formula & symmetry & system & theory & remark & highest optical phonon frequency at Γ [1/cm] \\
\hline
Ru2Ge3 & P-4c2 & - & PBEsol & without LO-TO splitting & 331 \\
WTiSi & P4/nmm & in the TiVSi lattice & HISS & without LO-TO splitting & 461 \\
Zn6CdS7 & R3m & - & HSE06 & without LO-TO splitting & 346 \\
lutetium orthotantalate & P2/c & +1.6% strain applied along the [010] axis & PBEsol & without LO-TO splitting & 805 \\